Formula	Space group	Method	Remark	Energy of mixing from SnTe and CdTe in the Fm-3m structure [meV/atom]
Cd3SnTe4	Pm-3m, #221	HSE06 hybrid DFT	doubtful: it includes the strain energy of another functional's geometry	-11.04
CdSnTe2	P4/mmm, #123	DFT-LDA	doubtful	-3.036